DFT results

DFT-PBEsol gives V8CrMn (space group C2/m, No. 12) a DOS within ~0.2 eV of E_F of 1.267 states/eV per atom, a modulus of rigidity (Hill average) of 44.94 GPa, an E_Hill of 126.0 GPa, a Poisson's ratio ν_H in the Hill approximation of 0.402, a longitudinal acoustic velocity (polycrystalline average) of 6.314 km s⁻¹ and a speed of sound (shear waves, polycrystal) of 2.553 km s⁻¹.

DFT-r2SCAN gives Co5Hg (space group Cmmm, No. 65) a DOS within ~0.2 eV of E_F of 0.767 states/eV per atom, a spin polarisation in the vicinity of the Fermi level of -65.79 %, a modulus of rigidity (Hill average) of 45.44 GPa, an E_Hill of 124.7 GPa, a highest spin moment of any atom of 1.966 Bohr magnetons and a Poisson's ratio ν_H in the Hill approximation of 0.372.

AM05 predicts that MoIrCu4 (space group F-43m) has a DOS within ~0.2 eV of E_F of 0.741 states/eV per atom.

revTPSS predicts that Cr5W2 (space group I4/mmm, No. 139) has a DOS within ~0.2 eV of E_F of 0.689 states/eV per atom.